DFT results

According to LAK on r²SCAN geometries, a Zn atom (bonded to 4 O at 1.89 to 2.06 Å) in underdense amorphous InGaZnO$_4$ of density 5.53 g/cm³ (defect-free, quenched sample 1) (remark: such values missed their lab check; a learned potential made the glass) has a nuclear quadrupole coupling constant C_Q of ⁶⁷Zn of -23.4 MHz.